* Mn4C in Pm-3m: r²SCAN ΔEf -0.1 eV per atom
* TiCu2P in I41/amd: r²SCAN ΔEf -0.6 eV per atom
* antipovite (Cu5O2(PO4)2): r2SCAN+U ΔEf -1.5 eV per atom
* pyrochlore Mn2In2O7: r2SCAN+U ΔEf -1.9 eV per atom
* NbGaGe in Cmcm: r²SCAN ΔEf -0.4 eV per atom
* Ti4Ni2C in Fd-3m: r²SCAN ΔEf -0.6 eV per atom
* CaV4O6 in Cmcm: HSE ΔEf -2.7 eV per atom
* wurtz-stannite Li2CdSiS4: HSE ΔEf -1.1 eV per atom
* antiperovskite Ca3BiN in Pm-3m: r²SCAN ΔEf -1.2 eV per atom
* MnOs in P-6m2: r²SCAN ΔEf 0.0 eV per atom
* LuRuGe in Pnma: r²SCAN ΔEf -0.8 eV per atom
* rock-salt AgF: HSE ΔEf -1.1 eV per atom; vs measured: formation enthalpy = -48.5 kcal/mol (NaCl type, 298 K)
* Hf5CuSn3 in P63/mcm: GGA-PBEsol ΔEf -0.4 eV per atom
* Ti4TaB6 in Cmmm: r²SCAN ΔEf -0.9 eV per atom
* Ca2MgHgS4 in I-42m: r²SCAN ΔEf -1.5 eV per atom
* Fe2Al3 in I4/mmm: r²SCAN ΔEf -0.2 eV per atom